Calculated properties

When the gas-phase reaction MoO2(acac)2 + SiH3NHSiH3 → MoO2(N(SiH3)2)(acac) + Hacac (second reactant: a molecular model of an imide bridge; surface modeled: silicon nitride; Hacac: acetylacetone (enol), acac: acetylacetonate) is calculated with ωB97X-D3(BJ), the Mo-N distance (new bond in the first product) is 1.95 Å, the Mo-N Mayer bond order (new bond in the first product) is 0.93, the Hirshfeld charge on the Mo in the first product is 0.96 e, the H-O distance (new bond in the second product) is 1.01 Å and the H-O Mayer bond order (new bond in the second product) is 0.86. We ran ωB97X-V on the product complex of the gas-phase silylation Mo(N(CH3)2)4 + Si2H6 → Mo(N(CH3)2)3(SiH3) + SiH3N(CH3)2 (singlet) and found that its Mo-N distance (bond that the reaction breaks) is 2.31 Å, its Mo-N Mayer bond order (bond that the reaction breaks) is 0.35, its Si-Si distance (bond that the reaction breaks) is 5.03 Å, its Si-Si Mayer bond order (bond that the reaction breaks) is 0.00, its Mo-Si distance (bond that the reaction forms) is 2.53 Å and its Mo-Si Mayer bond order (bond that the reaction forms) is 0.98. We ran ωB97X-D3(BJ) on the transition state of the gas-phase protolysis Mo(N(CH3)2)4 + N2H4 → Mo(N(CH3)2)3(NH2NH) + HN(CH3)2 (S = 0 pathway) and found that its Mo-N distance (breaking bond) is 2.21 Å, its Mo-N Mayer bond order (breaking bond) is 0.55, its H-N distance (breaking bond) is 1.32 Å, its H-N Mayer bond order (breaking bond) is 0.45, its Mo-N distance (forming bond) is 2.22 Å and its Mo-N Mayer bond order (forming bond) is 0.59.